| crystal | system | functional | mean Born effective charge of Al, ⊥ c [e] | Z*33(Al), mean, with axis 3 along c [e] | mean Born effective charge of Sc, ⊥ c [e] | Z*33(Sc), mean, with axis 3 along c [e] | mean Born effective charge of N, ⊥ c [e] | Z*33(N), mean, with axis 3 along c [e] |
|---|---|---|---|---|---|---|---|---|
| wz-AlN with a cation-site Sc concentration of 41.7% | (0001)-oriented film at -1% biaxial strain, single Al28Sc20N48 special quasirandom structure | r²SCAN+rVV10 | 2.66 | 2.79 | 3.02 | 3.19 | -2.81 | -2.95 |